AlN, O incorporated on the N sublattice paired with C incorporated on the N sublattice (O_N–C_N), charge -1, spin 1/2, about Cs symmetry, nucleus: Al with 4 N at 1.87 to 1.90 Å, 3.13 Å from the atom with the most spin, mean of 2 alike / DD-PBE0 on HSE06 geometries (remark: this charge is never the stable one; the isotropic part lacks core polarization) / isotropic ²⁷Al hyperfine coupling a: 29.1 MHz / axial ²⁷Al hyperfine coupling b (A∥ = a + 2b): 1.24 MHz
alpha-Al2O3 (space group R-3c), Y incorporated on the Al sublattice paired with Y incorporated on the Al sublattice (Y_Al–Y_Al), charge +1, spin 1/2, about C1 symmetry, nucleus: Al with 6 O at 1.82 to 2.01 Å, 2.01 Å from the atom with the most spin / PBEsol on HSE06 geometries (remark: the isotropic part lacks core polarization) / isotropic ²⁷Al hyperfine coupling a: -8.24 MHz / axial ²⁷Al hyperfine coupling b (A∥ = a + 2b): 1.44 MHz